Simulation summary

Formula & Case & Functional & Remark & Result \\
\hline
freestanding Hf0.5Zr0.5O2 membrane with (110) faces and 12 cation layers, derived from the polar oIII polymorph (Pca2_1) & polar axis: c, ordering: alternate Hf and Zr planes, adsorbates: none & r²SCAN+rVV10 & not checked against measurements & average metal–oxygen bond distance for surface O bonded to 2 cations 2.00 Å; mean Bader charge q_B of μ_2-O at the surface -1.26 e; average metal–oxygen bond distance for surface O bonded to 3 cations 2.11 Å; mean Bader charge q_B of μ_3-O at the surface -1.31 e \\
freestanding HfO2 membrane with (011) faces and 8 cation layers, derived from the polar oIII polymorph (Pca2_1) & c-axis polarization, 37 Å² cell, 1 H2O added to each surface, 1 H⁺ relocated from the positively poled to the negatively poled surface & r²SCAN+rVV10 & not checked against measurements & mean d(M–O_2c) at the P⁺ surface 1.98 Å; mean QTAIM charge of O with 2 nearest-neighbour cations at the polarisation's positive face -1.26 e; mean d(M–O_3c) at the P⁺ surface 2.09 Å; mean QTAIM charge of O with 3 nearest-neighbour cations at the polarisation's positive face -1.29 e; mean bond length ⟨d⟩ between OH and its 1 cation neighbour on the face with positive bound charge 1.93 Å; average QTAIM charge of OH with 1 cation neighbor at the surface with positive polarization charge -0.63 e \\
freestanding ZrO2 membrane with (101) faces and 8 cation layers, derived from the polar oIII polymorph (Pca2_1) & polarization along the c axis, (1×2) surface cell, 1 O²⁻ added to the positive side and 1 removed from the negative side per 74 Å² & r²SCAN+rVV10 & not checked against measurements & mean d(M–O_2c) at the P⁺ surface 2.00 Å; mean QTAIM charge of O with 2 nearest-neighbour cations at the polarisation's positive face -1.25 e; mean d(M–O_3c) at the P⁺ surface 2.16 Å; mean QTAIM charge of O with 3 nearest-neighbour cations at the polarisation's positive face -1.33 e \\